DFT results

Within LC-ωPBE, orthorhombic ordered FrBr0.75I0.25 in #65 is found to have a calculated electronic band gap of 9.47 eV.

hexagonal K2AgCuTe2 in #187 was studied in mBEEF, where its hole effective mass mh* harmonically averaged over directions equals 0.175 m_0.

Within r2SCAN+D3(BJ)-ATM, tetragonal NaPtPS4 in #140 is found to have a formation enthalpy of -0.72 eV/atom.

orthorhombic ordered Mg0.75Zn0.25Se in #38 was studied in r²SCAN (remark: without LO-TO splitting), where its highest Γ-point phonon frequency equals 325 cm^-1.

Within CAM-B3LYP, rhombohedral SnZrI6 in #148 is found to have a calculated electronic band gap of 4.33 eV.

C2F6O3 in P-1 (at 6 GPa) was studied in r2SCAN+D3(BJ), where its calculated electronic band gap equals 5.55 eV.

tetragonal W2IrPt in #123 was studied in GGA-PBEsol, where its Drude ħω_p (c-axis component) equals 4.231 eV, its directionally averaged resistivity–mean free path product equals 9.111 10⁻¹⁶ Ω m², its product of resistivity and electron mean free path in the ab plane equals 7.327 10⁻¹⁶ Ω m², its ρλ product along [001] equals 17.77 10⁻¹⁶ Ω m², its energy relative to the Pmm2 phase equals 46.40 meV per atom and its Poisson's ratio (Voigt–Reuss–Hill average) equals 0.267.

trigonal CoPdCu2In in #156 (fixed CoPdAu2In cell) was studied in SCAN, where its mean density of states in a window of roughly ±0.2 eV centred on EF equals 0.512 states/eV per atom, its spin polarization near the Fermi level equals -22.07 % and its maximum spin magnetic moment on a single atom equals 2.047 μB.

Within r²SCAN, orthorhombic YGe3 in #63 is found to have a lowest optical-branch frequency at the BZ center (negative for an imaginary mode) of 57.62 cm^-1.

Within r2SCAN+rVV10, hexagonal Pd2Si3 in #194 is found to have a V/N of 15.7 Å^3/atom.

monoclinic Na2BiInS4 in #10 (fixed Na2BiInSe4 cell) was studied in r²SCAN, where its lowest optical-branch frequency at the BZ center (negative for an imaginary mode) equals 48.59 cm^-1.

Within r²SCAN, orthorhombic TiTaW4 in #65 is found to have a bulk resistivity at room temperature of 9.7 μΩ cm.

tetragonal HfAsN in #129 was studied in r²SCAN, where its density equals 8.913 g/cm3, its average nearest-neighbor distance ⟨dNN⟩ equals 2.322 Å, its length of lattice vector a equals 3.862 Å, its lattice constant c equals 6.681 Å and its average nearest-neighbor distance at the 8-coordinate N site equals 2.425 Å.

monoclinic AuPO4 in #15 was studied in rVV10 (remark: doubtful: it relaxed to a cell whose proportions differ from the given one's by over 8%), where its formation enthalpy equals -1.37 eV/atom.

tetragonal Ir3Ga in #140 was studied in GGA-PBEsol (remark: without LO-TO splitting), where its highest Γ-point phonon frequency equals 279 cm^-1.

Within HSEsol, orthorhombic SrPdH4 in #71 is found to have a calculated electronic band gap of 2.10 eV.